We ran hybrid DFT (HSE06) on Li4Zn3S5 in I-4m2 and found that its calculated electronic band gap is 3.78 eV.
We ran r²SCAN+rVV10 on Ca3SiO in C2/c and found that its magnetic moment is 0.00 μB/atom.
When Cd$_{2}$RaAs$_{2}$ in P$\bar{3}$m1, No. 164 is calculated with an optimally tuned hybrid (PBE-based), the tuned amount of Fock exchange in the short range is 24.5 % and the spread Ω of the Wannier function used in the optimal tuning is 4.19 Å².
We ran DFT (r2SCAN) on Zn$_{3}$Ag$_{4}$ in I4/mmm, No. 139 and found that its magnetic moment is 0.00 μB/atom.
When W$_{2}$TiO$_{6}$ in Pbcn, No. 60 is calculated with DFT (r2SCAN), the volume is 10.7 A^3/atom.
When WSnNaRb$_{2}$Cs$_{2}$O$_{3}$F$_{9}$ in R3m, No. 160 is calculated with DFT (r2SCAN), the volume is 17.6 A^3/atom.
When the (210) facet of Ga$_{2}$Ni in Fm$\bar{3}$m, No. 225 (non-spin-polarized) is calculated with DFT (r2SCAN), the workfunction is 4.25 eV.
We ran DFT (r2SCAN) on the (201) facet of PtCa$_{2}$O$_{4}$ in Pbam, No. 55 and found that its γ$_{surf}$ is 1.11 J m-2.
We ran DFT (r2SCAN) on Ni$_{2}$CaO$_{4}$ in Cmcm, No. 63 and found that its G-modulus is 82 GPa and its E-modulus is 214 GPa.
We ran DFT (r2SCAN) on trirutile-type MnSb$_{2}$O$_{6}$ and found that its compression modulus is 192 GPa.
When AlGa$_{2}$Rb$_{3}$Te$_{6}$ in C2/c, No. 15 is calculated with hybrid DFT (HSE06), the calculated smallest valence-to-conduction band separation at the same k-point is 2.48 eV.
When the (010) facet of Zr$_{2}$Hf in Cmcm, No. 63 is calculated with DFT (r2SCAN), the γ$_{surf}$ is 1.90 J m-2.
We ran derived from HSE06, and from the study of doping limits (r²SCAN, against HSE06's band edges) on PtZn$_{2}$O$_{4}$ in Cm, No. 8 and found that its separation of the n-type and p-type Fermi-level pinning energies is 0.72 eV.
When AlZn$_{3}$Pt$_{4}$ in P4/mmm, No. 123 is calculated with DFT (r2SCAN), the compression modulus is 197 GPa.
We ran DFT (r2SCAN) on USc$_{6}$N$_{8}$ in Fm$\bar{3}$m, No. 225 and found that its magnetic moment is 0.00 μB/atom.
We ran DFT (r2SCAN) on an isolated O impurity in Nb$_{7}$C$_{6}$ in R$\bar{3}$, No. 148 and found that its C-site substitutional solution enthalpy of O is -1.91 eV, its solution energy of O on the C site at saturation is 1.64 eV and its relaxation volume of O on the C site is -1.5 Å^3.